Simulation summary

According to PBEsol, the (010) face of BiPd2Ca2 [C2/c, no. 15] (5.6 Å slab) (remark: doubtful) has a density of states within about 0.2 eV of the Fermi level of 0.416 states/eV per atom.
At the r2SCAN level, the (001) face of InPd2 [Pnma, no. 62] (12.4 Å slab) shows a mean distance to the nearest neighbour of 2.712 Å, a distance between the film's outermost nuclei of 10.93 Å and a shortest distance between two atoms of 2.601 Å.
According to r2SCAN, the (100) face of PdPt2Ti2 [P4/mbm, no. 127] (14.6 Å slab) has a work function of 4.4 eV.
At the r2SCAN+D3(BJ) level, Br_Se (site 1 of 4) in 6R-TaSe2 [R3m, no. 160] (substitution level 1/16) shows a density of states within about 0.4 eV of the Fermi level of 0.573 states/eV per atom.